Simulation summary

NbScBa<sub>2</sub>O<sub>6</sub> (space group No. 164) / DFT-r2SCAN / density 5.83 g/cm³ / energy above competing phases 45 meV/atom / cohesive energy 6.54 eV/atom
ZrFe5 (space group P6/mmm) / DFT-r2SCAN / net moment 1.89 μB per atom
CoFeZr<sub>2</sub>Sb<sub>2</sub> (space group No. 122) / DFT-PBE / volume 19.2 Å³ per atom
KIn2 (space group Imma) / DFT-r2SCAN / energy of formation -0.27 eV per atom
ordered Sn<sub>0.5</sub>Si<sub>0.5</sub>P (space group No. 160) / DFT-r2SCAN / calculated band gap 0.27 eV
YKCl<sub>4</sub> (space group No. 13) / r²SCAN0 / calculated band gap 7.54 eV
TiCoI<sub>5</sub> (space group No. 67) / r²SCAN+U+rVV10 / density 4.57 g/cm³ / energy above competing phases 25 meV/atom
rhombohedral BTO / DD-r²SCANH with spin-orbit coupling / calculated band gap 4.52 eV [lab value: BaTiO3 (P4mm): band gap 3.3 eV (n-type)]
ThLiSi (space group No. 139), no spin / DFT-r2SCAN / bulk modulus 41 GPa
double perovskite strontium yttrium tantalate / DFT-PBE / net moment 0.00 μB per atom
Tl2Bi5O12 (space group P-1) / DFT-r2SCAN / net moment 0.05 μB per atom
NbO<sub>2</sub>I (space group No. 62) / DFT-r2SCAN / energy of formation -2.21 eV per atom
SnPtYLi (space group No. 216) / DFT-PBE / net moment 0.00 μB per atom
KPdAlCl6 (space group P-1) / DFT-HSE06 / calculated least direct gap 2.74 eV
Sr4AuN2I (space group R-3m) / DFT-r2SCAN / energy of formation -1.02 eV per atom
NaAlO<sub>2</sub> (sodium metaaluminate) (space group No. 122) / DFT-r2SCAN / density 2.81 g/cm³ / cohesive energy 5.39 eV/atom [lab value: NaAlO2 (Pna21): density 2.69 g/cm³]